We ran DFT-HSE06 on Rb<sub>4</sub>Hf<sub>5</sub>O<sub>12</sub> (P-3m1) and found that its κ<sub>ph</sub>(300 K) along a from HSE06 Boltzmann transport calculations is 7.16 W/(m·K), its phononic thermal conductivity κ<sub>ph</sub> parallel to the crystallographic b axis at 300 K from the BTE at the HSE06 level is 7.16 W/(m·K), its lattice thermal conductivity along the c axis at 300 K (BTE, HSE06) is 5.60 W/(m·K), its thermal-conductivity-weighted median phonon mean free path at 300 K from HSE06 BTE calculations is 44.1 nm, its κ<sub>L</sub>,avg (300 K, isotopically pure, BTE, HSE06) is 6.68 W/(m·K) and its 4ph share of the total scattering rate of heat-carrying phonons at 300 K (HSE06 phonon BTE) is 4.5 %.
We ran r2SCAN+rVV10 on L12 CoPt<sub>3</sub> and found that its calculated VBM–CBM gap is 0.0 eV.
When MnGa<sub>4</sub>O<sub>8</sub> (C2/m) is calculated with DFT-r2SCAN (remark: the magnetic order is undecided), the net magnetic moment μ is 0.2 Bohr magnetons per atom.
When CoAsS (P2<sub>1</sub>3) is calculated with HSE06 with spin-orbit coupling where it matters, at 300 K, the hole density-of-states effective mass (HSE06) is 1.39 m0.
We ran DFT-r2SCAN on Bi<sub>24</sub>Nb<sub>2</sub>O<sub>41</sub> (P222) and found that its ΔH<sub>f</sub> is -1.5 eV atom⁻¹.
We ran DFT-r2SCAN on Hf<sub>2</sub>Ni (100) (I4/mcm) (ISPIN = 1) and found that its work function is 3.8 eV.
We ran DFT-r2SCAN on SrMgSn (Pnma) and found that its mean absorption cross section per unit volume of a small sphere in water at wavelengths from 400 to 700 nm is 10.3 μm² per μm³.
We ran r2SCAN+rVV10, for the best-conducting or the mean polarisation on TlSn2Se3 (Immm) and found that its lowest plasmon resonance energy (max-conductivity or avg. polarization) is 1.25 eV.